First-principles data

r²SCAN+rVV10 predicts that orthorhombic thorium sulfide (ThS3) [Cmcm] has an electron mass within layers of 0.57 m_e, an electron density of states mass of 2.9 m_e, an effective density of conduction states at 300 K of 1.2e+20 per cm³, a distance to the next conduction band of 0.14 eV, a hole mass of 1.6 m_e and a hole mass within layers of 1.1 m_e.